DFT results

formula; system; method; remark; result
S vacancy near the interface of amorphous SiO₂ on monolayer MoS₂; z = 1.5 Å into the ML MoS₂ from interface 1, site with 3 Mo nearest neighbours; HISS; "one site in one model; a nearby site is lower; a lower state of another sort isn't counted; includes a wider rearrangement of the stack; not converged with the cell's size; a broken-symmetry spin state; the same calculation in HSE06 missed its lab check"; trap level Et(-1/-2) measured from EV of the MoS₂ monolayer 2.09 eV
oxygen interstitial (O_i) in the vicinity of the monolayer MoS₂/a-Al₂O₃ interface; layer: amorphous Al₂O₃, distance from interface 1: 5.5 Å, bonded atoms: 2 Al + 1 O (charge +1), 3 Al (charge -2); r²SCAN+rVV10; "one site in one model; the glass itself may hold the carrier; not converged with the cell's size; its depth differs with its charge; the same calculation in HSE06 missed its lab check"; trap level Et(0/-2) measured from EV of the MoS₂ monolayer 0.66 eV
O vacancy with 2 La in place of 2 Hf beside it near the interface of amorphous HfO2 on monolayer MoS2; a-HfO₂ side of interface 1, d = 1.1 Å; HSE06+D3(BJ); "one site in one model; the defect moves or rebonds away from this site; a nearby site is lower; a lower state of another sort isn't counted; includes a wider rearrangement of the stack; involves a charge at which the stack's own anions bond to each other; this method missed its lab check"; trap level Et(+2/+1) measured from EV of the MoS₂ monolayer 0.49 eV